First-principles data

Sn-doped polar orthorhombic (Pca2_1) HfO2 with Sn on 3.12% of the cation sites and uncompensated vacancies on 3.12% of the O sites, stress-free, one quasi-random Hf31SnO62 cell, uniform polarization reversal with the polar and spacer layers swapping roles
functional: r2SCAN+rVV10
remark: not checked against measurements
reaction energy of polarization switching, E_final − E_initial, without dopant rearrangement: 25.1 meV per formula unit
Ps along c (ΔP/2): 50.0 μC cm⁻²

free-standing 1T-SnSe2 monolayer with an N interstitial inside the layer
functional: HSE
remark: the defect holds the carrier little better than the perfect sheet does; the same atoms are lower as another defect; such values missed their lab check
double donor level (+2/+1) above Ev: -0.18 eV
double donor level (+2/+1) below Ec: 1.71 eV
(+2/+1) charge transition level relative to the vacuum level: -6.76 eV

3C-SiC (F-43m) with B on 6.25% of the C sites (3.0×10²¹ cm⁻³), periodic array of neutral dopants, at the undoped r2SCAN lattice, no spin-orbit coupling
functional: TASK on r2SCAN geometries
remark: the same calculation in HSE06 missed its lab check
optical effective mass m*_opt (undoped host, rigid bands, same hole concentration): 0.698 m₀
rigid-band unscreened plasma energy of the pristine host at equal hole density: 2.44 eV

the gas-phase dissociative ionization e⁻ + InOF → InO⁺ (as loosely held pieces) + F + 2 e⁻
functional: r2SCAN-D4//ωB97X-D3(BJ)
remark: not checked against measurements
thermochemical threshold at 0 K: 13.24 eV

h-BN-like Al0.83Sc0.17N with 4.17% Lu substitution on the cation sublattice, layers constrained to be planar, stress-free, one quasi-random Al38Sc8Lu2N48 cell
functional: r2SCAN+rVV10
remark: not checked against measurements
unit-cell edge length a: 3.383 Å
c lattice parameter: 4.259 Å

w-Al0.67Sc0.33N:B with B at 16.7% of cation sites, (0001) film at +3% biaxial strain, one quasi-random Al24Sc16B8N48 cell
functional: GGA-PBEsol
remark: the same calculation in r2SCAN+rVV10 missed its lab check
electromechanical coupling factor kt²: 26.9 %

a-InZnO (In:Zn = 5:1), O atom (bonded to 4 In; 2.73 Å from the defect) at interstitial H (charge -1; as H on metal; nearest metals In at 1.9 Å, In at 2.3 Å, Zn at 2.6 Å, Zn at 2.9 Å and In at 3.2 Å)
functional: LAK on r2SCAN geometries
remark: such values missed their lab check; a learned potential made the glass; usually not the lowest form at this charge
¹⁷O QCC (C_Q): -1.72 MHz

monoclinic HfO2, F(O)–H(i) pair, charge +1, spin 1/2, on the O site with 3 Hf at a mean 2.08 Å, about C1 symmetry
functional: r2SCAN on HSE06 geometries
remark: this charge is never the stable one
total spin population on the F atoms: 0.00 electrons
total spin population on the H atoms: 0.01 electrons
total spin population on the Hf atoms: 0.63 electrons
total spin population on the O atoms: 0.36 electrons

dissociation of [Fe(OH)3(H2O)3] into [Fe(OH)4]⁻, H⁺ and 2 H2O in water
functional: ωB97M-V/SMD//B3LYP-D4 with 12 explicit outer waters
remark: this method missed its lab check; the method's mean absolute error on like measurements is 1.6 log units
pKa value at 25 °C: 8.8
ΔrG° at 25 °C: 50.0 kJ/mol

H interstitial in amorphous In-Ga-Zn-O (In:Ga:Zn = 3:1:2), charge -1, as a hydroxyl whose O is bonded to Ga at 1.83 Å, In at 2.19 Å, with the next O 2.02 Å from H
functional: r²SCAN
remark: a learned potential made the glass; this method's wavenumbers just missed their lab check
harmonic O–H bond-stretching wavenumber: 3562 cm⁻¹
O-H bond length: 0.973 Å
QB(H): 0.59 e

H-covered Si0.25Ge0.75(001)-2×1, reaction H* + H* → H2(g) (recombinative desorption) at the two atoms of one dimer (Si-H and Si-H), 2.51 nm² cell
functional: RPBE//r2SCAN+rVV10
remark: r2SCAN+rVV10 missed its lab check on barriers; one random arrangement of the alloy
activation energy Ea: 2.45 eV
Ea,rev (from adsorbed products): 0.70 eV

the reaction CH2CNHC* → CH2CNC* + H* on Ru(0001)
functional: rev-vdW-DF2
d(N–H) at the transition state for the bond being cleaved: 1.48 Å
imaginary frequency of the transition state (magnitude, rigid slab): 1307 cm⁻¹
total net Bader charge of the adsorbed species in the TS geometry: -0.92 e
ΔZPE‡ (forward): -0.20 eV

the gas-phase dissociative electron attachment e⁻ + GeH2(NH2)2 → GeH(NH2)2⁻ + H
functional: r2SCAN-D4//ωB97X-D3(BJ)
remark: not checked against measurements
thermochemical threshold at 0 K: 1.97 eV

α-quartz SiO2, Y(Si), net spin 1 μB at charge 0 and 0 μB at charge -1
functional: r²SCAN
remark: it has rearranged away from the named sites; this method missed its lab check
acceptor level (0/-1) above Ev: 0.92 eV
acceptor level (0/-1) below Ec: 5.68 eV

MoF3* dissociation to MoF2* + F* at the (110) surface of molybdenum
functional: rev-vdW-DF2
remark: this method puts whole depositions too far uphill
energy change of the surface reaction, each species adsorbed on its own: -0.44 eV

Pb2ZrTiO6 (R3m), Ni on Pb's site, on the 3a site with 9 O neighbours at a mean 2.77 Å
functional: r²SCAN
remark: this charge state isn't settled
distance between Ni and its nearest neighbor O in the -2 charge state: 1.90 Å
Δr(Ni) from the lattice site, q = -2: 1.66 Å